formula & system & functional & remark & shortest B-Co distance from the solute [Å] & shortest B-Ti distance from the solute [Å] & shortest B-Si distance from the solute [Å] & Bader charge of the B solute [e] & Voronoi volume of the B solute [Å³] \\
\hline
B on an interfacial Si site (coincidence interface, Si-terminated CoSi$_2$(111) / Ti(0001)) & energetically preferred site, coverage of one solute per 0.86 nm², surface cells matched 7:12, misorientation 10.9°, Ti in-plane strains -2.2% and -2.2% & DFT (r2SCAN) & an idealized interface, with no sites tried inside the Ti; the partner has distorted; the host has moments that may be an artifact; the interface was relaxed in a higher electronic state & 2.09 & 2.28 & 2.40 & -0.84 & 10.1 \\